Simulation summary

Compound & Theory & Energy released on binding SO$_2$ [kJ/mol] & Energy released on binding N$_2$O [kJ/mol] & Density ρ [g cm⁻³] & Restricting pore diameter [Å] \\
\hline
aminopyrazine-pillared Ca[Pt(CN)$_4$] framework & r2SCAN-D4 & 66.4 & 34.9 & 1.52 & 4.1 \\